r²SCAN run on Ge2Si5C [I-4], Mg substitutional on Si (next to 4 Si), 1 in every 20 substituted (remark: doubtful: the moment doesn't fit the electron count, so bands are partly filled on this k-mesh) finished: net spin moment of the cell = 0.664 μB, largest spin moment on one atom = 0.033 μB
PBE+D3(BJ) run on InGa3Se3S [P3m1], neutral In-on-S antisite, 32-atom cell (remark: doubtful: the moment doesn't fit the electron count, so bands are partly filled on this k-mesh) finished: net spin moment of the cell = 0.556 μB, largest spin moment on one atom = 0.089 μB
r2SCAN+rVV10 run on ordered W0.5Mo0.5SeTe [P-6m2], neutral Li in an interstitial position, 24-atom host supercell (remark: doubtful) finished: net spin moment of the cell = 0.250 μB, largest spin moment on one atom = 0.111 μB
LDA run on zincblende cadmium(II) selenide, neutral vacancy on the Cd sublattice, 32-atom host supercell finished: net spin moment of the cell = 0.002 μB, largest spin moment on one atom = 0.000 μB